r2SCAN+rVV10 predicts that triclinic C16H16N2O3 [P-1] has an average atomic basin volume of carbon from Bader analysis of 9.2 Å3, an average atomic basin volume of hydrogen from Bader analysis of 5.8 Å3, an average atomic basin volume of oxygen from Bader analysis of 16.1 Å3 and an average atomic basin volume of nitrogen from Bader analysis of 12.6 Å3. r²SCAN predicts that monoclinic La8Ag2Sn [C2/m] has an average atomic basin volume of lanthanum from Bader analysis of 30.3 Å3, an average atomic basin volume of silver from Bader analysis of 33.8 Å3 and an average atomic basin volume of tin from Bader analysis of 43.5 Å3. r²SCAN gives orthorhombic La2YTaO7 [Cmcm] an average atomic basin volume of lanthanum from Bader analysis of 18.0 Å3, an average atomic basin volume of yttrium from Bader analysis of 13.6 Å3, an average atomic basin volume of tantalum from Bader analysis of 9.1 Å3 and an average atomic basin volume of oxygen from Bader analysis of 14.6 Å3. r²SCAN gives monoclinic ZrTi2Fe4As4 [Pm] an average atomic basin volume of zirconium from Bader analysis of 13.8 Å3, an average atomic basin volume of titanium from Bader analysis of 10.7 Å3, an average atomic basin volume of iron from Bader analysis of 12.9 Å3 and an average atomic basin volume of arsenic from Bader analysis of 21.7 Å3. r²SCAN predicts that hexagonal La3TiP5 [P63/mcm] has an average atomic basin volume of lanthanum from Bader analysis of 20.4 Å3, an average atomic basin volume of titanium from Bader analysis of 9.6 Å3 and an average atomic basin volume of phosphorus from Bader analysis of 24.6 Å3. r2SCAN+rVV10 gives monoclinic K2InGaBr4 [P2/m] an average atomic basin volume of potassium from Bader analysis of 21.7 Å3, an average atomic basin volume of indium from Bader analysis of 31.4 Å3, an average atomic basin volume of gallium from Bader analysis of 25.9 Å3 and an average atomic basin volume of bromine from Bader analysis of 43.0 Å3. r²SCAN gives tetragonal Ca2Pd3Ge4Si [P-4m2] an average atomic basin volume of calcium from Bader analysis of 13.6 Å3, an average atomic basin volume of palladium from Bader analysis of 21.3 Å3, an average atomic basin volume of germanium from Bader analysis of 19.0 Å3 and an average atomic basin volume of silicon from Bader analysis of 18.1 Å3. r²SCAN gives cubic IrPdZnIn [F-43m] an average atomic basin volume of iridium from Bader analysis of 20.2 Å3, an average atomic basin volume of palladium from Bader analysis of 16.6 Å3, an average atomic basin volume of zinc from Bader analysis of 11.2 Å3 and an average atomic basin volume of indium from Bader analysis of 13.8 Å3.